gas-phase dissociation GaMe2(nPr) → GaMe2 + nPr
functional: B2GP-PLYP-D3(BJ)//ωB97X-D3(BJ)
remark: not checked against measurements
bond dissociation energy at 0 K: 3.03 eV

gas-phase dissociation Mo(Me-amd)2 → Mo(Me-amd) + Me-amd, Me-amd: N,N'-dimethylacetamidinato
functional: B2GP-PLYP-D3(BJ)//ωB97X-D3(BJ)
remark: not checked against measurements
bond dissociation energy at 0 K: 5.07 eV

gas-phase dissociation Ru(NMe2)2 → Ru(NMe2) + NMe2
functional: r2SCAN-D4//ωB97X-D3(BJ)
remark: not checked against measurements
bond dissociation energy at 0 K: 2.92 eV

the gas-phase dissociation ZnMe(nPr) → Zn(nPr) + CH3
functional: B2GP-PLYP-D3(BJ)//ωB97X-D3(BJ)
remark: not checked against measurements
bond dissociation energy at 0 K: 2.99 eV

the gas-phase dissociation Ru(C4H6)(CO) → Ru(C4H6) + CO, ligand: butadiene
functional: ωB97M-V//ωB97X-D3(BJ)
remark: not checked against measurements
bond dissociation energy at 0 K: 2.06 eV

gas-phase dissociation Zr(SiMe3)Cl3 → Zr(SiMe3)Cl2 + Cl
functional: B2GP-PLYP-D3(BJ)//ωB97X-D3(BJ)
remark: not checked against measurements
bond dissociation energy at 0 K: 5.34 eV

the gas-phase dissociation SbH2Ph → SbH2 + Ph
functional: ωB97M-V//ωB97X-D3(BJ)
remark: not checked against measurements
bond dissociation energy at 0 K: 2.80 eV

CHF2CF2 + H channel of gas-phase CHF2CHF2 dissociation, parent molecule: 1,1,2,2-tetrafluoroethane
functional: B2GP-PLYP-D3(BJ)//ωB97X-D3(BJ)
remark: not checked against measurements
bond dissociation energy at 0 K: 4.30 eV